{"compound": "Pd(111) + 22.9 F/nm² (adsorbed on the bare surface)", "system": "0.79 nm² slab cell", "method": "r2SCAN+rVV10", "remark": "a rebuilt layer, which a real surface needn't reach; r2SCAN+rVV10's magnetism here may be an artefact", "mean Bader charge per added fluorine atom bonded to 2 Pd [e]": -0.58, "average F-Pd distance for added F with 2 bonded Pd neighbors [Å]": 2.011}